DFT results

[r2SCAN] YRu2Ge2(103) slab (I4/mmm, no. 139), terminated by Ru over Ge: tensile surface stress averaged over directions = 0.9 N/m
[r2SCAN] BaMgAu2Zn2(0001) slab (P-3m1, no. 164), terminated by a half layer of Ba over AuZn: tensile surface stress averaged over directions = 0.2 N/m
[r2SCAN] RuP2O7(011) slab (P-1, no. 2), terminated by a half layer of O over P, a half layer of O and 2 O: tensile surface stress averaged over directions = 0.9 N/m
[r2SCAN] half-Heusler ScNiBi(110) slab (F-43m, no. 216), terminated by ScNiBi over ScNiBi: tensile surface stress averaged over directions = 1.1 N/m
[r2SCAN] NaSnS2(10-14) slab (R-3m, no. 166), terminated by NaSnS2 over NaSnS2: tensile surface stress averaged over directions = 0.2 N/m
[r2SCAN] Fe5B2P(001) slab (I4/mcm, no. 140), terminated by a half layer of P over 2 Fe: tensile surface stress averaged over directions = 1.2 N/m
[r2SCAN] Y4Co4Ga (C2/m), (100) surface, ending in Y over Y and Co: tensile surface stress averaged over directions = 1.7 N/m
[r2SCAN] ScFe6Ga6(011) slab (Immm, no. 71), terminated by a half layer of Fe over Ga: tensile surface stress averaged over directions = 1.2 N/m